PBEsol gives hafnium disulfide in Pca21 an average electron effective mass of 0.83 m0.
MVS predicts that nitrogen in P42/mnm (pressure: 4 GPa) has an average electron effective mass of 0.95 m0.
rVV10 predicts that C10H24P2O4 in C2/m has an average electron effective mass of 1.96 m0.
LMBJ gives Ag1 Ba2 F2 Li1 Te2 in P-4m2 an average electron effective mass of 0.44 m0.